DFT results

Formula	Symmetry	Case	Theory	Mg vacancy migration barrier along the lowest-energy path [eV]
chalcopyrite magnesium silicon nitride	I-42d	ion: Mg, by: vacancy, directions: 1	r²SCAN (on a learned potential's structures, which DFT didn't relax again where its forces were small, with any size correction from that potential's own relaxations)	0.36